DFT results

monoclinic ordered Sn₀.₅Si₀.₅O₂ (space group No. 4) was studied in PBE, where its enthalpy of formation equals -2.1 eV per atom.
Within HSE06@PBE, a (010) slab of orthorhombic ordered Mg₀.₅Zn₀.₅O (space group No. 26) (slab thickness = 17.0 Å) is found to have a theoretical energy band gap of 3.7 eV. Measurements on Mg0.5Zn0.5O (alloy) find a band gap of 4.5 eV (film, metastable solid solution).
A (112̄0) slab of rhombohedral Pb5 S3 Se1 Te1 (space group No. 160) (slab thickness = 4.3 Å) was studied in HSEsol, where its conduction band minimum below the vacuum level equals 3.1 eV.
Within MS2, a neutral Ir vacancy (VIr) in rutile-type IrO₂ (simulation box of 24 atoms) is found to have a DOS within ~0.4 eV of E_F of 0.516 states/eV per atom.
Within PBE, Ag2PdP2O7 (space group C2/c) is found to have an enthalpy of formation of -1.4 eV per atom.
Within r2SCAN, a neutral In vacancy (VIn) in hexagonal Ag4 In1 (space group No. 187) (40-atom supercell, In-rich conditions) (remark: doubtful: it includes the strain energy of another functional's geometry) is found to have an E_f of -0.4 eV.
A freestanding sheet of triclinic As2 S3 (space group No. 2) (2 ML) was studied in r2SCAN, where its ionisation energy equals 5.8 eV.
Within vdW-DF-cx, monoclinic Se (space group No. 5) is found to have a bulk modulus of 39 GPa. As measured, Se (phase not stated) has a bulk modulus of 9.1 GPa (298 K, isothermal).